Simulation summary

| Compound | Symmetry | Theory | Average interband ε₂ between 800 and 2500 nm |
|---|---|---|---|
| Pt4CuSn | C2/m | r²SCAN | 35 |
| La2Ni3AgAs4 | P-4m2 | r²SCAN | 27 |
| HfZnSi | Pnma | r²SCAN | 40 |
| Sc3Pd5 | Cmmm | r²SCAN | 35 |
| Rh2GaAl | P4/mmm | r²SCAN | 19 |
| SrRu2AsP | I4mm | r²SCAN | 12 |
| Hf4NiC2 | Cmcm | r²SCAN | 30 |
| ScSbTe | I4/mmm | r2SCAN+rVV10 | 14 |
| BaTiTe3 | P63/mmc | r2SCAN+rVV10 | 12 |
| Pd5CuAs | P4/mmm | r²SCAN | 35 |
| YRh6In5 | Cmmm | r²SCAN | 26 |
| Ca2Rh | I4/mmm | r2SCAN+rVV10 | 20 |
| Cu8ZnIn3 | R3m | r²SCAN | 25 |
| Pd12Ag3Al | P4/mmm | r²SCAN | 36 |
| NbGe2 | P6422 | r²SCAN | 24 |
| Ca2Ag3ZnSn4 | P-4m2 | r²SCAN | 25 |
| BaCaAu2Sn2 | P-3m1 | r²SCAN | 17 |
| Ca3In | P63/mmc | r²SCAN | 26 |
| La2Pd6SnB | R-3m | r²SCAN | 28 |
| TiTaN | P4/mmm | r²SCAN | 34 |
| CaRhAs2 | Pnma | r²SCAN | 18 |
| Ti5Si2Bi2 | Cmce | r²SCAN | 40 |
| DyGa | Cmcm | r²SCAN | 23 |
| Ta3Nb13 | Amm2 | r²SCAN | 10 |
| CuAgZn6 | P-6m2 | r²SCAN | 6.2 |
| AuAs4 | P21/c | r²SCAN | 16 |
| Nb6Ru5Cu | Immm | r²SCAN | 52 |
| TcAuAl2 | P4/mmm | r²SCAN | 12 |
| VW6Mo5 | Immm | r²SCAN | 30 |
| YCu5Al7 | Imm2 | r²SCAN | 39 |
| ScNb2Ge2 | P4/mbm | r²SCAN | 25 |
| Sr2MgIr4Ga3 | P-4m2 | r²SCAN | 34 |